First-principles data

Ag5PO4Se (space group P4/nmm, #129) was studied in DFT-HSE06, where its computed band-gap energy equals 1.33 eV.
The (101) surface of Ga3OCl5 (space group P-1) was studied in r2SCAN+rVV10, where its surface energy per unit area equals 0.15 J m⁻².
Sc3Rh4In (space group Im-3m) was studied in r2SCAN, with independent particles, where its optical constant k of the film at 365 nm equals 1.72 and its film refractive index at 365 nm equals 3.15.
A (100) slab of GaGeSi3As (space group P2_12_12_1, #19) was studied in DFT-r2SCAN, where its surface energy per unit area equals 1.17 J m⁻².